[r2SCAN] ZrTi3V2C6 (C2/m): density of states within about 0.4 eV of the Fermi level = 0.342 states/eV per atom
[PBEsol] (100) BaMg2Si2 surface (I4/mmm, tetragonal), film 9.2 angstroms in thickness: work function = 3.19 eV
[r2SCAN] Rh2Al5 (P6_3/mmc, hexagonal), Ag_Rh defect (9-fold site), sublattice concentration 1/8: substitution energy = 3.65 eV
[HSE06] In7GaPAs7 (P1), neutral In vacancy (site 3 of 7), 32-atom cell: calculated gap between filled and empty levels = 0.000 eV
[r2SCAN+rVV10+SOC] InAl2C (P6_3/mmc, hexagonal), Pb_In defect, sublattice concentration 1/8: substitution energy = 0.41 eV
[vdW-DF2] cesium strontium fluoride (P4/mbm, tetragonal), Cs_i⁰ defect, 30-atom supercell (remark: doubtful): net spin moment of the cell = 0.334 μB, largest spin moment on one atom = 0.023 μB
[r2SCAN] (11-20) Ni2Ag2In5Bi surface (P3m1, trigonal), film 6.8 angstroms in thickness: work function = 4.22 eV
[HSE06] Ca2Ir2GaSi (P4mm, tetragonal), Mg_Ca defect (8-fold site), sublattice concentration 1/8: substitution energy = 0.51 eV
[PBEsol] lutetium pyrosilicate (C2/m, monoclinic), Re_Si defect, sublattice concentration 1/6 (remark: doubtful: two programs disagree under PBEsol): largest spin moment on one atom = 0.479 μB
[PET-OMat-S (machine-learned potential)] Ir4Cu3Ni (Fmm2, orthorhombic): volume = 13.3 Å³/atom
[rVV10] Ti2Sn2SSe7 (P3m1, trigonal), Se_i⁰ defect, 36-atom supercell (remark: doubtful: the cells may differ in a second way, such as a distortion that only some of them made, so their differences needn't come from the stated change): density of states within about 0.4 eV of the Fermi level = 0.386 states/eV per atom
[MVS] BaMg2Ag4Zn (R-3m, rhombohedral): density of states within about 0.4 eV of the Fermi level = 0.433 states/eV per atom
[HSE06] (10-10) Y3NiIn2Ga3 surface (P-62m, hexagonal), film 18.4 angstroms in thickness: calculated band gap = 0.00 eV
[r2SCAN] MgScPtAu (F-43m, cubic): volume = 17.5 Å³/atom
[PBEsol] U2Fe2Sn (P4/mbm), (100) surface, 7.2 Å film: work function = 3.26 eV
[optB86b-vdW] (0001) TaZn3 surface (P6_3/mmc, hexagonal), film 6.7 angstroms in thickness: calculated band gap = 0.00 eV